First-principles data

unpassivated GaAs(110) surface, reaction SiMe3(NMe2) → SiMe3* + NMe2* (dissociative adsorption), 1.35 nm² surface cell
functional: rev-vdW-DF2//r2SCAN+rVV10
remark: r2SCAN+rVV10 missed its lab check on barriers
activation barrier (from the adsorbed state): 1.27 eV
transition-state energy (relative to the separated reactants): 0.46 eV
reverse barrier: 0.82 eV
overall barrier (largest rise from any state to a later one): 1.27 eV

bare silicon (001) wafer surface, 2×1 reconstructed, reaction SiH4(g) → SiH3* + H* (dissociative adsorption) at neighbouring atoms of two dimers in one row (bare Si and bare Si), 2.36 nm² surface cell
functional: r2SCAN+rVV10
remark: this method missed its lab check on barriers; a state with two lone dangling bonds may have a lower, spin-polarized form
activation barrier (from the adsorbed state): 0.42 eV
transition-state energy (relative to the separated reactants): -0.01 eV
reverse barrier: 2.13 eV
overall barrier (largest rise from any state to a later one): 0.42 eV

α-cristobalite SiO2(101) with 4.9 single silanols per nm², reaction O-TaCl4* + Si2H6 → O-TaHCl3* + SiH2(SiH3)Cl (ligand swap with a co-reactant; following O-H* + TaCl5 → O-TaCl4* + HCl; the grafted Ta is bonded to one O and one OH of the surface), 1.63 nm² cell
functional: rev-vdW-DF2//r2SCAN+rVV10
remark: not checked against measurements
activation barrier (from the adsorbed state): 1.05 eV
transition-state energy (relative to the separated reactants): 0.60 eV
reverse barrier (from the adsorbed products): 0.35 eV
overall barrier (largest rise from any state to a later one, desorption included): 1.08 eV

aminated monoclinic HfO<sub>2</sub>(001), with 3.8 bridging NH<sub>2</sub> and 3.8 bridging OH per nm², etch step *Hf + *OH + HI(g) → *Hf-I + H2O(g) (HI turning OH into H2O), 1.06 nm² surface cell
functional: rev-vdW-DF2//r2SCAN+rVV10
remark: not checked against measurements; the surface is metastable, as it has a lower form
activation barrier (from the adsorbed state): 0.10 eV
transition-state energy (relative to the separated reactants): -0.15 eV

amorphous Si<sub>3</sub>N<sub>4</sub> with 4.3×10¹⁴ cm⁻² NH<sub>2</sub> and 4.3×10¹⁴ cm⁻² NH, reaction N-H* + Si(nBu)(OH)3 → N-Si(nBu)(OH)2* + H2O (Si(nBu)(OH)3 = butyltrihydroxysilane), 1.16 nm² supercell
functional: HSE06-D3(BJ)//r2SCAN+rVV10
remark: r2SCAN+rVV10 missed its lab check on barriers; its edge-sharing tetrahedra may be unusually reactive; one patch of a glass that a learned potential made; the slab has a lower form
activation barrier (from the adsorbed state): 1.62 eV
transition-state energy (relative to the separated reactants): 0.08 eV

hydrogen-passivated (2×1) reconstruction of the silicon (001) surface, outside the reaction site, reaction Cl* + H* → HCl(g) (recombinative desorption) at neighbouring atoms of two dimers in one row (Si-Cl and Sn-H), 2.36 nm² surface cell
functional: HSE06-D3(BJ)//r2SCAN+rVV10 with a ωB97M-V cluster correction
remark: r2SCAN+rVV10 missed its lab check on barriers; the saddle may be that of another motion
activation barrier: 2.36 eV
reverse barrier (from the adsorbed products): 0.04 eV
overall barrier (largest rise from any state to a later one, desorption included): 2.73 eV

m-ZrO<sub>2</sub>(-111) surface hydroxylated with 4.5 bridge-bonded OH per nm², reaction O-Zr(NEtMe)3* + H2O → O-Zr(NEtMe)2(OH)* + HNEtMe (co-reactant's ligand exchange; following O-H* + Zr(NEtMe)4 → O-Zr(NEtMe)3* + HNEtMe; the grafted Zr is bonded to two O of the surface), 1.33 nm² surface cell
functional: HSE06-D3(BJ)//r2SCAN+rVV10
remark: r2SCAN+rVV10 missed its lab check on barriers; the barrier may be largely the molecule's release from another site
activation barrier (from the adsorbed state): 1.05 eV
transition-state energy (relative to the separated reactants): -0.07 eV
reverse barrier (from the adsorbed products): 0.68 eV

4H-SiC(000-1), with one H on each top C atom, etch step (*Si)3CH + H2O(g) → (*Si)3C(OH) + H2(g) (H2O replacing H), 0.98 nm² cell
functional: rev-vdW-DF2//r2SCAN+rVV10
remark: r2SCAN+rVV10 missed its lab check on barriers; a lower path may exist; on the hexagonally stacked one of this polytype's two terraces
activation barrier (from the adsorbed state): 4.19 eV
transition-state energy (relative to the separated reactants): 4.05 eV
reverse barrier (from the adsorbed products): 2.83 eV
overall barrier (largest rise from any state to a later one, desorption included): 4.19 eV

bare Co(0001), reaction Mo(NMe2)4 → Mo(NMe2)3* + NMe2* (Mo(NMe2)4 = tetrakis(dimethylamido)molybdenum), 0.84 nm² cell
functional: optB88-vdW//r2SCAN+rVV10
remark: r2SCAN+rVV10 missed its lab check on barriers; crowded by its periodic images
activation barrier (from the adsorbed state): 0.44 eV
transition-state energy (relative to the separated reactants): -2.27 eV

amorphous Al<sub>2</sub>O<sub>3</sub> surface bearing 7.2 OH groups per nm², reaction Ru(dmbd)(CO)3 → Ru(dmbd)(CO)2* + CO (Ru(dmbd)(CO)3 = tricarbonyl(2,3-dimethylbutadiene)ruthenium), 1.11 nm² supercell
functional: optB88-vdW//r2SCAN+rVV10
remark: r2SCAN+rVV10 missed its lab check on barriers; one patch of a glass that a learned potential made; the slab has a lower form
activation barrier (from the adsorbed state): 1.52 eV
transition-state energy (relative to the separated reactants): 0.39 eV

clean Si(001)-2×1, reaction Ge2H6(g) → Ge2H5* + H* (dissociative adsorption; Ge2H5 goes to the Ge atom and H to the Si atom) at the two atoms of one dimer (bare Si and bare Ge), 2.36 nm² cell
functional: rev-vdW-DF2//r2SCAN+rVV10
remark: r2SCAN+rVV10 missed its lab check on barriers; a barrierless path may exist
activation barrier (from the adsorbed state): 0.44 eV
transition-state energy (relative to the separated reactants): -0.28 eV
reverse barrier: 1.91 eV
overall barrier (largest rise from any state to a later one): 0.44 eV

H-terminated Ge(110) (one H per surface Ge atom), etch step (*Ge)(*GeH)2GeH + HF(g) + NH3(g) → (*Ge)(*GeH)2GeF + H2(g) + NH3(g) (HF replacing H, with NH3 as the proton's relay), 1.36 nm² surface cell
functional: r2SCAN+rVV10
remark: this method missed its lab check on barriers
activation barrier (from the adsorbed state): 1.33 eV
transition-state energy (relative to the separated reactants): 0.44 eV
reverse barrier (from the adsorbed products): 1.18 eV

uncovered Ru(0001) surface, reaction Ru(dmbd)(CO)3 → C9H9O3Ru* + H* (dissociative adsorption; dmbd = 2,3-dimethylbutadiene), 1.01 nm² surface cell
functional: r2SCAN+rVV10
remark: this method missed its lab check on barriers; a lower path may exist
activation barrier (from the adsorbed state): 1.31 eV
transition-state energy (relative to the separated reactants): -2.68 eV

AlN(0001) with 0.75 ML NH<sub>2</sub> + 0.25 ML NH<sub>3</sub> on the surface Al atoms, reaction N-H* + Mo(NtBu)2(NMe2)2 → N-Mo(NtBu)(NHtBu)(NMe2)2* (Mo(NtBu)2(NMe2)2 = bis(tert-butylimido)bis(dimethylamido)molybdenum), 1.00 nm² supercell
functional: ωB97M-V//r2SCAN+rVV10
remark: r2SCAN+rVV10 missed its lab check on barriers; a lower path may exist; crowded by its periodic images; the polar slab has an unscreened field; the saddle may be that of another motion
activation barrier (from the adsorbed state): 2.11 eV
transition-state energy (relative to the separated reactants): 1.03 eV

α-AlF<sub>3</sub>(01-12) with an added AlF<sub>3</sub> monomer, ligand transfer F* + HCOOH → HCOO* + HF, which hands HCOO to the added Al atom (originally bonded to 5 F), 1.92 nm² surface cell
functional: ωB97M-V//r2SCAN+rVV10
remark: r2SCAN+rVV10 missed its lab check on barriers; a higher saddle may lie on the way; a lower path may exist; the barrier may be largely the molecule's release from another site
activation barrier (from the adsorbed state): 2.21 eV
transition-state energy (relative to the separated reactants): 0.12 eV
reverse barrier (from the adsorbed products): 1.08 eV

Cu<sub>2</sub>O(100) with 5.6×10¹⁴ cm⁻² bridging OH (copper native oxide model), reaction Hf(MeCp)2Me(OMe) → Hf(MeCp)2(OMe)* + Me* (Hf(MeCp)2Me(OMe) = methoxo(methyl)bis(methylcyclopentadienyl)hafnium), 1.43 nm² supercell
functional: optB88-vdW//r2SCAN+rVV10
remark: r2SCAN+rVV10 missed its lab check on barriers
activation barrier (from the adsorbed state): 1.22 eV
transition-state energy (relative to the separated reactants): -0.02 eV